DFT results

- O₂Si (R-3, no. 148), Ga_{Si}, 8.33% Ga: r2SCAN0 calculated widest DOS gap near the Fermi level E_F 5.374 eV, calculated energy gap between occupied and unoccupied states 2.876 eV, cell spin magnetic moment 1 Bohr magnetons, largest on-site spin moment 0.529 Bohr magnetons [experiment: undoped O2Si (phase not stated): band gap 9.0 eV (300 K)]
- BaBi₂O₄ (R-3m, no. 166): HISS calculated minimum direct energy gap 4.124 eV, hole effective mass (harmonic mean over directions) 0.956 m₀
- AgZn₄(1 1 0) slab (C2/m, no. 12), 10.5 Å film: DFT (r2SCAN) average nearest-neighbor distance 2.606 Å, separation of the film's two opposite outermost atomic planes 9.296 Å, smallest interatomic separation 2.538 Å
- AsBiRu₃Ti₂ (Cm, no. 8): hybrid DFT (HSE06) unit cell dimension a 7.545 Å, lattice parameter b 4.355 Å, unit cell dimension c 7.333 Å, density ρ 10.02 g cm⁻³, average nearest-neighbor distance 2.512 Å, mean interatomic distance between arsenic and its 11 nearest neighbouring atoms 2.803 Å
- PuPt2Si2 (P4/nmm), Ga substituting for Si (4-fold site), 25% Ga: SCAN+rVV10 (remark: not the ground state) average DOS within approximately ±0.4 eV of the Fermi level 1.794 states/eV per atom, DOS spin polarization near E_F 73.45 %, cell spin magnetic moment 10.79 Bohr magnetons, largest on-site spin moment 5.243 Bohr magnetons
- MgPt₂Sc₃ (Pmc2₁, no. 26), Pt_{Mg}[0], 24-atom cell, from the pure elements: MS-PBEl (remark: doubtful: it includes the strain energy of another functional's geometry) E_form -0.38 eV
- CNi₃(11-20) slab (P6₃22, no. 182), 9.0 Å film: r2SCAN+rVV10 average DOS within approximately ±0.2 eV of the Fermi level 0.675 states/eV per atom
- In4GaP5 (I-4), (100) surface, 13.7 Å film: hybrid DFT (HSE06) calculated bandgap energy 1.68 eV [experiment: bulk Ga0.2In0.8P (alloy, F-43m): band gap 1.54 eV (single crystal, 300 K, direct, absorption)]
- I₄LiSc (C2/m, no. 12), S_{I} (next to 1 Li and 2 Sc), 1 in 24: r2SCAN+D3(BJ) substitution energy E_sub 1.34 eV
- GaIn₅P₄Sb₂ (Pm, no. 6), Pb_{In} (site 1 of 5), 1 in 10: hybrid DFT (HSE06) (remark: doubtful: it includes the strain energy of another functional's geometry) substitution energy E_sub 1.58 eV
- PdAu2Al6 (Immm): optB86b-vdW (remark: doubtful: it includes the strain energy of another functional's geometry) formation energy per atom -0.50 eV/atom
- GeILa (P-3m1, no. 164), V_{Ge}[0], 24-atom cell: rev-vdW-DF2 (remark: doubtful) average DOS within approximately ±0.4 eV of the Fermi level 0.366 states/eV per atom